PBEsol ΔSCF on r²SCAN+rVV10 geometries run on bare bixbyite Y2O3(111), surface Y atom (bonded to 5 O, and to C of the adsorbate; 0.9 Å below the adsorbate-free surface's top heavy atom) beside reacted SiMe3Cl (split into C3H9Si (on O and Y) and Cl (on Y)), coverage 0.52 per nm² (remark: its lab check passed, but had no case like this; other products may be lower; less sure for a transition metal in a compound) finished: core-level Y 3d5/2 binding-energy shift (relative to the substrate's own line) = 0.36 eV